Calculated properties

Crystal	Symmetry	Case	Method	Result
monoclinic Na$_2$In$_3$Br$_5$	#12	-	PBEsol	ε(0) 17.9
hexagonal Ti$_6$SeO$_5$	#189	(10$\bar{1}$0) plane strained biaxially by -1%	CHGNet 0.3.0 (machine-learned potential)	atomic volume 11.0 A^3/atom
trigonal Si$_2$CGe	#156	(0001) plane strained biaxially by +1.6%	r²SCAN	N(E) within ~0.2 eV of E$_F$ 0.160 states/eV per atom; mean carrier speed at the Fermi energy 4.165 10⁵ m/s; intraband plasma energy for polarisation parallel to the c axis 1.573 eV; orientationally averaged ρλ figure of merit 44.17 10⁻¹⁶ Ω m²; product of resistivity and electron mean free path in the ab plane 36.29 10⁻¹⁶ Ω m²; (ρλ)_c 78.07 10⁻¹⁶ Ω m²
NbWSi	Pnma	on the lattice of HfWSi	PET-OMat-S (machine-learned potential)	softest optical mode frequency at q = 0 (negative if unstable) 96.37 cm⁻¹